r2SCAN+rVV10 predicts that 1-hexyne adsorbed on bare Cu(111) surface (simulation cell cross-section 0.88 nm²) has a change in the cell's dipole moment on adsorption (positive if its positive end points outward) of 0.39 e Å, a change in work function on adsorption of -0.79 eV, a zero-point correction to the adsorption energy of 0.00 eV and a harmonic entropy of adsorption (250 °C, 1 bar) of -206 J/(mol K). r2SCAN+rVV10 predicts that RuO4 adsorbed on bare Ru(0001) surface (simulation cell cross-section 1.01 nm²) (remark: a lower, reacted state exists) has a change in the cell's dipole moment on adsorption (positive if its positive end points outward) of -0.18 e Å, a change in work function on adsorption of 0.29 eV, a zero-point correction to the adsorption energy of -0.03 eV and a harmonic entropy of adsorption (250 °C, 1 bar) of -168 J/(mol K).